{"compound": "Cu12Au3Zn", "space_group": "P4/mmm, #123", "method": "r2SCAN", "small-sphere absorption in water over the 400–700 nm range [μm²/μm³]": 29, "small-sphere absorption in water over the 700–1350 nm range [μm²/μm³]": 1.1}
{"compound": "Sr2Pt4As3", "space_group": "I-4m2, #119", "method": "r2SCAN", "small-sphere absorption in water over the 400–700 nm range [μm²/μm³]": 18, "small-sphere absorption in water over the 700–1350 nm range [μm²/μm³]": 7.2}
{"compound": "Sc2CoIn", "space_group": "P4/mmm, #123", "method": "r2SCAN", "small-sphere absorption in water over the 400–700 nm range [μm²/μm³]": 11, "small-sphere absorption in water over the 700–1350 nm range [μm²/μm³]": 7.3}
{"compound": "Zr3TiN4", "space_group": "R-3m, #166", "method": "r2SCAN", "small-sphere absorption in water over the 400–700 nm range [μm²/μm³]": 61, "small-sphere absorption in water over the 700–1350 nm range [μm²/μm³]": 0.93}
{"compound": "MgZrAu4", "space_group": "Cmmm, #65", "method": "r2SCAN", "small-sphere absorption in water over the 400–700 nm range [μm²/μm³]": 12, "small-sphere absorption in water over the 700–1350 nm range [μm²/μm³]": 7.6}
{"compound": "Sc5Al", "space_group": "P4/mmm, #123", "method": "r2SCAN", "small-sphere absorption in water over the 400–700 nm range [μm²/μm³]": 19, "small-sphere absorption in water over the 700–1350 nm range [μm²/μm³]": 6.5}
{"compound": "YAu2Ga", "space_group": "R-3m, #166", "method": "r2SCAN", "small-sphere absorption in water over the 400–700 nm range [μm²/μm³]": 28, "small-sphere absorption in water over the 700–1350 nm range [μm²/μm³]": 3.0}
{"compound": "LaPtIn", "space_group": "P-62m, #189", "method": "r2SCAN", "small-sphere absorption in water over the 400–700 nm range [μm²/μm³]": 18, "small-sphere absorption in water over the 700–1350 nm range [μm²/μm³]": 5.8}
{"compound": "TiMo2Ga2", "space_group": "P4/mbm, #127", "method": "r2SCAN", "small-sphere absorption in water over the 400–700 nm range [μm²/μm³]": 10, "small-sphere absorption in water over the 700–1350 nm range [μm²/μm³]": 4.0}
{"compound": "Li3Pt2Ge2", "space_group": "R-3m, #166", "method": "r2SCAN", "small-sphere absorption in water over the 400–700 nm range [μm²/μm³]": 26, "small-sphere absorption in water over the 700–1350 nm range [μm²/μm³]": 4.9}
{"compound": "Y2PtGe6", "space_group": "Amm2, #38", "method": "r2SCAN", "small-sphere absorption in water over the 400–700 nm range [μm²/μm³]": 14, "small-sphere absorption in water over the 700–1350 nm range [μm²/μm³]": 4.0}
{"compound": "Ca2Pd15Ag2", "space_group": "R-3m, #166", "method": "r2SCAN", "small-sphere absorption in water over the 400–700 nm range [μm²/μm³]": 20, "small-sphere absorption in water over the 700–1350 nm range [μm²/μm³]": 4.4}